Calculated properties

orthorhombic (Pca2_1) Hf0.5Zr0.5O2(001) ferroelectric capacitor with Ta(110) electrodes at zero bias, 8 cation planes thick, ordered alloy, bcc Ta strained to fit the film, abrupt single-domain model, polarization counted from cubic fluorite, polarized from bottom to top, with one O moved from the film's outermost layer into the electrode at the top interface, one per 79 Å², neutral cell, planes counted from the interface that the polarization points away from by r2SCAN+rVV10 (remark: not checked against measurements) -> avg. cation Bader charge, cation plane no. 7 2.66 e, avg. cation Bader charge, cation plane no. 8 2.12 e
V_O near the SiO2/Si0.5Ge0.5(001) interface, Si0.5Ge0.5 strained to Si, 0.4 Å from interface 1 in a-SiO2, coordinated by 2 Si by TASK (remark: one site in one model; one charge is only metastable; the same calculation in HSE06 missed its lab check) -> energy of the +2/+1 transition level relative to the valence-band edge of Si0.5Ge0.5 -0.28 eV, energy of the +2/0 transition level relative to the valence-band edge of Si0.5Ge0.5 -1.93 eV, energy of the +1/0 transition level relative to the valence-band edge of Si0.5Ge0.5 -3.58 eV
polar orthorhombic ZrO2 with Ce substituting for 12.5% of the cations, +2% biaxial strain relative to the polar phase's (001) plane, lowest-energy orientation for this phase, one Zr28Ce4O64 SQS cell by r2SCAN+rVV10 (remark: not checked against measurements) -> min(apc, bpc, cpc) 5.051 Å, intermediate pseudocubic lattice constant 5.215 Å, longest pseudocubic axis 5.413 Å
wurtzite AlN (P63mc), O on N's site next to S on N's site, charge +1, spin 1/2, about C1 symmetry, nucleus: Al with 3 N at 1.88 to 1.91 Å and 1 O at 2.04 Å, 2.69 Å from the atom with the most spin by PBEsol on HSE06 geometries (remark: this charge is never the stable one; the isotropic part lacks core polarization) -> a_iso(²⁷Al) 123 MHz, ²⁷Al anisotropic hyperfine constant b (A∥ = a + 2b) 14.4 MHz
oxygen interstitial (O_i) in the vicinity of the bixbyite In2O3(001)–amorphous Al2O3 interface, 7.5 Å into the bixbyite In2O3 from interface 1, bonded to 1 In + 2 O at charge +2, bonded to 4 In at charge -2 by hybrid DFT (HSE06) (remark: one site in one model; not converged with the cell's size; this method missed its lab check) -> ε(+2/+1) above EV of bixbyite In2O3 0.97 eV, transition level below conduction band of bixbyite In2O3 (+2/+1) 1.63 eV, thermodynamic transition level ε(+2/+1) relative to the valence band maximum of amorphous Al2O3 1.06 eV, E_CBM(a-Al2O3) − ε(+2/+1) 4.38 eV
gaseous AlMe2(NC4H8), name: dimethyl(pyrrolidino)aluminium by r2SCAN-D4//ωB97X-D3(BJ) (remark: not checked against measurements; the ion is at best metastable) -> electron affinity (adiabatic) -0.03 eV, anion vertical electron detachment energy (VEDE) 0.61 eV
(101) surface of α-cristobalite SiO2 with 4.9 Q³ silanols/nm², band of the C-C stretch of CH3 bonded to C (mixed with the rock of CH3 bonded to C; the higher in wavenumber of 2 such; one mode per cell) at the reacting site after the step O-HfCl3* + iPrOH → O-HfCl2(OiPr)* + HCl (earlier: HfCl4 binds at O-H and loses Cl as HCl), cell covering 1.6 square nanometres by DFT (PBEsol) (remark: not checked against measurements; another conformer than in r2SCAN+rVV10; the product may have lower forms; rough, from few k-points) -> per-cell infrared absorption intensity summed over x and y in the surface plane 27 km/mol
AlAs (F-43m) at a substitutional Cd doping level of 3.4×10²⁰ cm⁻³ (Al-site dopant fraction x = 1.56%), neutral dopants in a periodic supercell, undoped r2SCAN lattice parameters, without SOC by TASK on r2SCAN geometries (remark: not checked against measurements; its carriers are neither clearly free nor bound) -> CBM energy of the doped crystal relative to the pristine CBM, after alignment at the host cores 0.028 eV, retained spectral weight at the conduction band minimum (CBM) 99 %, Cd character of the CBM 0.7 %